Simulation summary

tetragonal Hf$_4$ZnGa$_{11}$ (P4mm) by r²SCAN → modulus of elasticity in shear 75 GPa, Young modulus 184 GPa
W2Ru5SiB2 (P4/mbm) by r²SCAN → modulus of elasticity in shear 190 GPa, Young modulus 478 GPa